{"compound": "magnesium oxide", "system": "Ge_Mg, ground-state structure at each charge state q", "method": "HSE06", "remark": "not checked against measurements", "hydrostatic strain-induced shift in formation energy for charge state q = +2 at ΔV/V = -1.5%, with EF at the valence band maximum [meV]": 20, "hydrostatic strain-induced shift in formation energy for charge state q = +2 at ΔV/V = +1.5%, with EF at the valence band maximum [meV]": -20, "ΔE_form (-2% biaxial strain, (001) plane, q = +2, EF at VBM) [meV]": 122, "ΔE_form (+2% biaxial strain, (001) plane, q = +2, EF at VBM) [meV]": 2, "change in defect formation energy at -1% strain under uniaxial stress along [110], charge state +2, Fermi level at the VBM [meV]": 73, "change in defect formation energy at +1% strain under uniaxial stress along [110], charge state +2, Fermi level at the VBM [meV]": 81}
{"compound": "B2 NiAl", "space_group": "Pm-3m", "system": "Re on Ni's site", "method": "PBEsol", "remark": "not checked against measurements", "ΔEf at a hydrostatic volume change ΔV/V0 = -1.5% [meV]": 101, "ΔEf at a hydrostatic volume change ΔV/V0 = +1.5% [meV]": -95, "ΔEf at -2% biaxial strain in the (001) plane [meV]": 72, "ΔEf at +2% biaxial strain in the (001) plane [meV]": -119, "formation energy change ΔE_form (uniaxial stress ∥ [100], -1% strain) [meV]": 11, "formation energy change ΔE_form (uniaxial stress ∥ [100], +1% strain) [meV]": -16}
{"compound": "titanium nitride", "system": "Cd_Ti", "method": "PBEsol", "remark": "not checked against measurements", "ΔEf at a hydrostatic volume change ΔV/V0 = -1.5% [meV]": 195, "ΔEf at a hydrostatic volume change ΔV/V0 = +1.5% [meV]": -190, "ΔEf at -2% biaxial strain in the (001) plane [meV]": 416, "ΔEf at +2% biaxial strain in the (001) plane [meV]": -406, "formation energy change ΔE_form (uniaxial stress ∥ [100], -1% strain) [meV]": 86, "formation energy change ΔE_form (uniaxial stress ∥ [100], +1% strain) [meV]": -86}
{"compound": "aluminum nitride", "system": "V_N-H_i associate, ground-state structure at each charge state q", "method": "HSE06", "remark": "not checked against measurements", "hydrostatic strain-induced shift in formation energy for charge state q = -1 at ΔV/V = -1.5%, with EF at the valence band maximum [meV]": 49, "hydrostatic strain-induced shift in formation energy for charge state q = -1 at ΔV/V = +1.5%, with EF at the valence band maximum [meV]": -57, "ΔE_form (-2% biaxial strain, (001) plane, q = -1, EF at VBM) [meV]": 65, "ΔE_form (+2% biaxial strain, (001) plane, q = -1, EF at VBM) [meV]": -248, "formation energy at -1% strain under [100] uniaxial stress relative to the unstrained crystal, charge state -1, energetically most favourable orientation, Fermi level at the valence band maximum [meV]": 4, "formation energy at +1% strain under [100] uniaxial stress relative to the unstrained crystal, charge state -1, energetically most favourable orientation, Fermi level at the valence band maximum [meV]": -60}
{"compound": "silicon", "system": "N_Si-O_i associate, ground-state structure at each charge state q", "method": "HSE06", "ΔE^f (q = 0, hydrostatic, ΔV/V0 = -1.5%) [meV]": -69, "ΔE^f (q = 0, hydrostatic, ΔV/V0 = +1.5%) [meV]": 61, "change in defect formation energy at -2% biaxial strain in the (001) plane, most favorable orientation, charge state 0 [meV]": -172, "change in defect formation energy at +2% biaxial strain in the (001) plane, most favorable orientation, charge state 0 [meV]": 62, "formation energy at -1% strain under [110] uniaxial stress relative to the unstrained crystal, charge state 0, energetically most favourable orientation [meV]": -139, "formation energy at +1% strain under [110] uniaxial stress relative to the unstrained crystal, charge state 0, energetically most favourable orientation [meV]": -98}
{"compound": "zincblende Si0.5Ge0.5", "space_group": "F-43m, #216", "system": "V_Si-H_i associate, atomically ordered alloy, global-minimum geometry for each charge state q", "method": "HSE06", "remark": "not checked against measurements", "hydrostatic strain-induced shift in formation energy for charge state q = +1 at ΔV/V = -1.5%, with EF at the valence band maximum [meV]": -29, "hydrostatic strain-induced shift in formation energy for charge state q = +1 at ΔV/V = +1.5%, with EF at the valence band maximum [meV]": 10, "formation energy at +1% strain under [110] uniaxial stress relative to the unstrained crystal, charge state +1, energetically most favourable orientation, Fermi level at the valence band maximum [meV]": -8}
{"compound": "ordered Hf0.5Zr0.5O2", "space_group": "Pc, #7", "system": "F_O, atomically ordered alloy, global-minimum geometry for each charge state q", "method": "HSE06", "remark": "not checked against measurements", "hydrostatic strain-induced shift in formation energy for charge state q = -1 at ΔV/V = -1.5%, with EF at the valence band maximum [meV]": 92, "hydrostatic strain-induced shift in formation energy for charge state q = -1 at ΔV/V = +1.5%, with EF at the valence band maximum [meV]": -103, "ΔE_form (-2% biaxial strain, (001) plane, q = -1, EF at VBM) [meV]": -59, "change in defect formation energy at -1% strain under uniaxial stress along [100], charge state -1, Fermi level at the VBM [meV]": -26, "change in defect formation energy at +1% strain under uniaxial stress along [100], charge state -1, Fermi level at the VBM [meV]": 15}
{"compound": "beta-Si3N4", "space_group": "P63/m", "system": "Ag on Si's site, in its lowest form at each charge", "method": "HSE06", "remark": "not checked against measurements", "hydrostatic strain-induced shift in formation energy for charge state q = -3 at ΔV/V = -1.5%, with EF at the valence band maximum [meV]": 383, "hydrostatic strain-induced shift in formation energy for charge state q = -3 at ΔV/V = +1.5%, with EF at the valence band maximum [meV]": -401, "ΔE_form (+2% biaxial strain, (001) plane, q = -3, EF at VBM) [meV]": -822, "formation energy at -1% strain under [100] uniaxial stress relative to the unstrained crystal, charge state -3, energetically most favourable orientation, Fermi level at the valence band maximum [meV]": -12, "formation energy at +1% strain under [100] uniaxial stress relative to the unstrained crystal, charge state -3, energetically most favourable orientation, Fermi level at the valence band maximum [meV]": -170}
{"compound": "α-Al2O3", "space_group": "R-3c", "system": "vacancy of Al next to a vacancy of O, in its lowest form at each charge", "method": "HSE06", "remark": "not checked against measurements", "hydrostatic strain-induced shift in formation energy for charge state q = -1 at ΔV/V = -1.5%, with EF at the valence band maximum [meV]": 99, "hydrostatic strain-induced shift in formation energy for charge state q = -1 at ΔV/V = +1.5%, with EF at the valence band maximum [meV]": -116, "ΔE_form (-2% biaxial strain, (001) plane, q = -1, EF at VBM) [meV]": 38, "ΔE_form (+2% biaxial strain, (001) plane, q = -1, EF at VBM) [meV]": -429, "formation energy at -1% strain under [100] uniaxial stress relative to the unstrained crystal, charge state -1, energetically most favourable orientation, Fermi level at the valence band maximum [meV]": -38, "formation energy at +1% strain under [100] uniaxial stress relative to the unstrained crystal, charge state -1, energetically most favourable orientation, Fermi level at the valence band maximum [meV]": -109}
{"compound": "quartz (silica)", "space_group": "P3_221, #154", "system": "Se_O, ground-state structure at each charge state q", "method": "HSE06", "remark": "the supercell may bias an open shell's anisotropy; not checked against measurements", "hydrostatic strain-induced shift in formation energy for charge state q = +1 at ΔV/V = -1.5%, with EF at the valence band maximum [meV]": 60, "hydrostatic strain-induced shift in formation energy for charge state q = +1 at ΔV/V = +1.5%, with EF at the valence band maximum [meV]": -52, "ΔE_form (-2% biaxial strain, (001) plane, q = +1, EF at VBM) [meV]": 154, "ΔE_form (+2% biaxial strain, (001) plane, q = +1, EF at VBM) [meV]": -105, "formation energy at -1% strain under [100] uniaxial stress relative to the unstrained crystal, charge state +1, energetically most favourable orientation, Fermi level at the valence band maximum [meV]": 18, "formation energy at +1% strain under [100] uniaxial stress relative to the unstrained crystal, charge state +1, energetically most favourable orientation, Fermi level at the valence band maximum [meV]": -54}
{"compound": "4H-silicon carbide", "system": "B_Si-V_C associate, ground-state structure at each charge state q", "method": "HSE06", "remark": "not checked against measurements", "ΔE^f (q = 0, hydrostatic, ΔV/V0 = -1.5%) [meV]": -151, "ΔE^f (q = 0, hydrostatic, ΔV/V0 = +1.5%) [meV]": 135, "formation energy at -2% (001) biaxial strain relative to the unstrained crystal, q = 0 [meV]": -566, "formation energy at +2% (001) biaxial strain relative to the unstrained crystal, q = 0 [meV]": 384, "formation energy at -1% strain under [100] uniaxial stress relative to the unstrained crystal, charge state 0, energetically most favourable orientation [meV]": -222, "formation energy at +1% strain under [100] uniaxial stress relative to the unstrained crystal, charge state 0, energetically most favourable orientation [meV]": 24}
{"compound": "c-indium oxide", "system": "H_i-O_i associate, ground-state structure at each charge state q", "method": "HSE06", "remark": "the pair may not be bound; the supercell may bias an open shell's anisotropy; not checked against measurements", "hydrostatic strain-induced shift in formation energy for charge state q = +2 at ΔV/V = -1.5%, with EF at the valence band maximum [meV]": 228, "hydrostatic strain-induced shift in formation energy for charge state q = +2 at ΔV/V = +1.5%, with EF at the valence band maximum [meV]": -224, "change in defect formation energy at -2% biaxial strain in the (001) plane, most favorable orientation, charge state +2, Fermi level at the VBM [meV]": 341, "change in defect formation energy at +2% biaxial strain in the (001) plane, most favorable orientation, charge state +2, Fermi level at the VBM [meV]": -320, "formation energy at -1% strain under [110] uniaxial stress relative to the unstrained crystal, charge state +2, energetically most favourable orientation, Fermi level at the valence band maximum [meV]": 25, "formation energy at +1% strain under [110] uniaxial stress relative to the unstrained crystal, charge state +2, energetically most favourable orientation, Fermi level at the valence band maximum [meV]": -93}